Calculated properties

When the gas-phase reaction NbCl5(NMe3) → NbCl5 + NMe3 is calculated with a collision-limit estimate on ωB97M(2)//PBE0-D3(BJ) (remark: not checked against measurements), the maximum possible log10 k∞ at 200 °C, k∞ in s⁻¹ is 8.3, the maximum possible log10 k∞ at 300 °C, k∞ in s⁻¹ is 10.2 and the maximum possible log10 k∞ at 400 °C, k∞ in s⁻¹ is 11.5.

We ran a collision-limit estimate on ωB97M-V//PBE0-D3(BJ) on the gas-phase reaction BMe2(CH2Ph) → BMe2 + CH2Ph (remark: not checked against measurements) and found that its maximum possible log10 k∞ at 200 °C, k∞ in s⁻¹ is -23.2, its maximum possible log10 k∞ at 300 °C, k∞ in s⁻¹ is -15.6 and its maximum possible log10 k∞ at 400 °C, k∞ in s⁻¹ is -10.3.

We ran a collision-limit estimate on PBE0-D3(BJ) on the gas-phase reaction W(CO)5(N2) → W(CO)4(N2) + CO (remark: not checked against measurements) and found that its maximum possible log10 k∞ at 200 °C, k∞ in s⁻¹ is -2.8, its maximum possible log10 k∞ at 300 °C, k∞ in s⁻¹ is 0.9 and its maximum possible log10 k∞ at 400 °C, k∞ in s⁻¹ is 3.5.

When the gas-phase reaction SiF3(NHMe) → SiF3 + NHMe is calculated with a collision-limit estimate on PBE0-D3(BJ) (remark: not checked against measurements), the maximum possible log10 k∞ at 200 °C, k∞ in s⁻¹ is -30.6, the maximum possible log10 k∞ at 300 °C, k∞ in s⁻¹ is -22.0 and the maximum possible log10 k∞ at 400 °C, k∞ in s⁻¹ is -15.9.

We ran a collision-limit estimate on r2SCAN-D4//PBE0-D3(BJ) on the gas-phase reaction SiH2F2 → SiH2F + F (remark: not checked against measurements) and found that its maximum possible log10 k∞ at 200 °C, k∞ in s⁻¹ is -53.6, its maximum possible log10 k∞ at 300 °C, k∞ in s⁻¹ is -41.2 and its maximum possible log10 k∞ at 400 °C, k∞ in s⁻¹ is -32.4.

When the gas-phase reaction AuMe(SMe2) → AuMe + Me2S is calculated with a collision-limit estimate on r2SCAN-D4//PBE0-D3(BJ) (remark: not checked against measurements), the maximum possible log10 k∞ at 200 °C, k∞ in s⁻¹ is 1.9, the maximum possible log10 k∞ at 300 °C, k∞ in s⁻¹ is 4.6 and the maximum possible log10 k∞ at 400 °C, k∞ in s⁻¹ is 6.4.

When the gas-phase reaction Sc(SiMe3)3 → Sc(SiMe3)2 + SiMe3 is calculated with a collision-limit estimate on PBE0-D3(BJ) (remark: not checked against measurements), the maximum possible log10 k∞ at 200 °C, k∞ in s⁻¹ is -3.0, the maximum possible log10 k∞ at 300 °C, k∞ in s⁻¹ is 1.0 and the maximum possible log10 k∞ at 400 °C, k∞ in s⁻¹ is 3.8.

We ran a collision-limit estimate on ωB97M-V//PBE0-D3(BJ) on the gas-phase reaction NbCl4(NMe2) → NbCl4 + NMe2 (remark: not checked against measurements) and found that its maximum possible log10 k∞ at 200 °C, k∞ in s⁻¹ is -5.8, its maximum possible log10 k∞ at 300 °C, k∞ in s⁻¹ is -1.5 and its maximum possible log10 k∞ at 400 °C, k∞ in s⁻¹ is 1.6.

When the gas-phase reaction Si(tBu)F3 → SiF3 + tBu is calculated with a collision-limit estimate on ωB97M(2)//PBE0-D3(BJ) (remark: not checked against measurements), the maximum possible log10 k∞ at 200 °C, k∞ in s⁻¹ is -22.4, the maximum possible log10 k∞ at 300 °C, k∞ in s⁻¹ is -15.0 and the maximum possible log10 k∞ at 400 °C, k∞ in s⁻¹ is -9.8.

When the gas-phase reaction Lu(NEt2)3 → Lu(NEt2)2 + NEt2 is calculated with a collision-limit estimate on PBE0-D3(BJ) (remark: not checked against measurements), the maximum possible log10 k∞ at 200 °C, k∞ in s⁻¹ is -16.8, the maximum possible log10 k∞ at 300 °C, k∞ in s⁻¹ is -10.3 and the maximum possible log10 k∞ at 400 °C, k∞ in s⁻¹ is -5.7.

We ran a collision-limit estimate on r2SCAN-D4//PBE0-D3(BJ) on the gas-phase reaction InCl3(NH3) → InCl3 + NH3 (remark: not checked against measurements) and found that its maximum possible log10 k∞ at 200 °C, k∞ in s⁻¹ is 3.6, its maximum possible log10 k∞ at 300 °C, k∞ in s⁻¹ is 5.9 and its maximum possible log10 k∞ at 400 °C, k∞ in s⁻¹ is 7.6.

When the gas-phase reaction SiH3(dmae) → SiH3 + dmae (dmae: 2-dimethylaminoethoxo) is calculated with a collision-limit estimate on ωB97M(2)//PBE0-D3(BJ) (remark: not checked against measurements), the maximum possible log10 k∞ at 200 °C, k∞ in s⁻¹ is -31.9, the maximum possible log10 k∞ at 300 °C, k∞ in s⁻¹ is -22.9 and the maximum possible log10 k∞ at 400 °C, k∞ in s⁻¹ is -16.6.

We ran a collision-limit estimate on r2SCAN-D4//PBE0-D3(BJ) on the gas-phase reaction La(NEtMe)3 → La(NEtMe)2 + NEtMe (remark: not checked against measurements) and found that its maximum possible log10 k∞ at 200 °C, k∞ in s⁻¹ is -14.2, its maximum possible log10 k∞ at 300 °C, k∞ in s⁻¹ is -8.1 and its maximum possible log10 k∞ at 400 °C, k∞ in s⁻¹ is -3.9.

When the gas-phase reaction [InFCl2]2 → 2 InFCl2 is calculated with a collision-limit estimate on PBE0-D3(BJ) (remark: not checked against measurements), the maximum possible log10 k∞ at 200 °C, k∞ in s⁻¹ is -0.8, the maximum possible log10 k∞ at 300 °C, k∞ in s⁻¹ is 2.8 and the maximum possible log10 k∞ at 400 °C, k∞ in s⁻¹ is 5.3.

We ran a collision-limit estimate on ωB97M-V//PBE0-D3(BJ) on the gas-phase reaction CHCl3 → CHCl2 + Cl (remark: not checked against measurements) and found that its maximum possible log10 k∞ at 200 °C, k∞ in s⁻¹ is -16.8, its maximum possible log10 k∞ at 300 °C, k∞ in s⁻¹ is -10.8 and its maximum possible log10 k∞ at 400 °C, k∞ in s⁻¹ is -6.6.

We ran a collision-limit estimate on ωB97M(2)//PBE0-D3(BJ) on the gas-phase reaction AlMeCl2(PH3) → AlMeCl2 + PH3 (remark: not checked against measurements) and found that its maximum possible log10 k∞ at 200 °C, k∞ in s⁻¹ is 10.7, its maximum possible log10 k∞ at 300 °C, k∞ in s⁻¹ is 11.7 and its maximum possible log10 k∞ at 400 °C, k∞ in s⁻¹ is 12.5.